Simulation summary

formula	method	remark	ETS − EIS, with the reactants adsorbed separately as the initial state [eV]
the reaction CH3C* + O* → CH2C* + OH* on Mo(111)	rev-vdW-DF2	this method missed its lab check	0.95
the reaction Rh(Cp)* + O* → Rh* + cyclo[CH(O)CHCHCHCH]* on Rh(211)	optB88-vdW//rev-vdW-DF2	the same calculation in rev-vdW-DF2 missed its lab check; the saddle is only one stage's, and another may be higher; a much lower path may exist; DFT didn't follow the whole path	2.24
*WCl₅ + *Si → *WCl₄ + *SiCl on W(110)	RPBE//rev-vdW-DF2	a lower minimum lies just before the saddle; only an estimate, as no saddle converged	0.88
the reaction CH2CCCH2CHC* + O* → CH2CCCHCHC* + OH* on Ir(211)	r2SCAN+rVV10//rev-vdW-DF2	the same calculation in rev-vdW-DF2 missed its lab check	1.23
*CH₃C(CH₂)C(C)CH₂ + *O → *CH₂C(C)C(CH₂)CH₂ + *OH on Ru(10-15)	rev-vdW-DF2	this method missed its lab check; the barrier may be too low, as DFT didn't follow the whole path	1.69
reaction of Ti(CH₃CH(CH₃)O)(NH)* with H* to form Ti(NH)* and CH₃CH(CH₃)OH* on N/Ti-terminated TiN(100)	RPBE//rev-vdW-DF2	the saddle is only one stage's, and another may be higher; DFT didn't follow the whole path	1.86
surface step Al(CH₃)₂* + ScBr₃* → Al(CH₃)₂Br* + ScBr₂* on the Al/Sc-terminated (111) face of Al₃Sc	optB88-vdW//rev-vdW-DF2	the same calculation in rev-vdW-DF2 missed its lab check; the saddle is only one stage's, and another may be higher; a lower path, on which other bonds change too, may exist; DFT didn't follow the whole path	1.11
reaction of adsorbed Ti(CH₃CH(CH₂)CH₃)Br₃ with adsorbed H to give adsorbed TiBr₃ and CH₃CH(CH₃)CH₃ on Al-terminated Al₃Ti(110)	r2SCAN+rVV10//rev-vdW-DF2	the same calculation in rev-vdW-DF2 missed its lab check	0.81
elementary step MoO₂Cl₂(ads) + H(ads) → MoO₂Cl(ads) + HCl(ads) on tetragonal MoSi₂(112) with Si termination	rev-vdW-DF2	this method missed its lab check; a lower path, on which other bonds change too, may exist; only an estimate, as no saddle converged	2.20
reaction Ti(N(CH3)2)4* + H* → Ti(N(CH3)2)3* + HN(CH3)2* on Si-terminated TiSi(210) (axes b < c < a)	optB88-vdW//rev-vdW-DF2	the same calculation in rev-vdW-DF2 missed its lab check	0.73